Simulation summary

orthorhombic perovskite barium metaplumbate
functional: r2SCAN
modulus of rigidity (G): 40 GPa
Young modulus: 108 GPa